{"compound": "Cd5HgS2Se4", "space_group": "P3", "method": "SevenNet-0 (machine-learned potential)", "formation energy [eV atom⁻¹]": -0.55}
{"compound": "VIr8Ni2(100) surface", "space_group": "C2/m", "system": "t_film = 6.5 Å", "method": "r²SCAN", "calculated band-gap energy [eV]": 0.00}
{"compound": "AgHgSCl", "space_group": "Pmma", "method": "BEEF-vdW", "volume [Å3/atom]": 28.0}
{"compound": "PtAg15", "space_group": "P-6m2", "method": "HSE", "electronic density of states near the Fermi level (within about 0.4 eV) [states/eV per atom]": 0.257}